Calculated properties

Task: estimate the the study of a defect (r²SCAN, against HSE06's band edges) result for a V(O) center in BaLu₂O₄ (space group Pnma).
Answer: ΔHf of the defect at EF = E_VBM + Eg/2 in its most favorable growth limit -0.99 eV